{"formula": "Cl loss from adsorbed SiH3Cl to give SiH3* and Cl* on the Co/Si termination of CoSi(100) after preadsorption of 4.3 PF3/nm²", "case": "slab cell with a surface area of 1.17 nm²", "xc": "harmonic transition-state theory on r²SCAN+rVV10//rev-vdW-DF2", "remark": "the same calculation in rev-vdW-DF2 missed its lab check on clean surfaces' barriers; it may split as it lands; the slab's lower magnetic state isn't used", "log10 of the forward rate constant in s⁻¹ (200 °C)": 4.5, "log10 of the forward rate constant in s⁻¹ (300 °C)": 5.8, "log10 of the forward rate constant in s⁻¹ (400 °C)": 6.7}
{"formula": "SiBrI2(ads) → SiBrI(ads) + I(ads) on clean Si-terminated ZrSi2(021), axes c < a < b", "xc": "harmonic transition-state theory on rev-vdW-DF2", "remark": "this method missed its lab check on barriers; no saddle, as the path falls straight to the products", "log10 of the forward rate constant in s⁻¹ (200 °C)": 12.8, "log10 of the forward rate constant in s⁻¹ (300 °C)": 12.7, "log10 of the forward rate constant in s⁻¹ (400 °C)": 12.6, "log10 of the backward rate constant in s⁻¹ (300 °C, per site at unit coverages)": 4.5}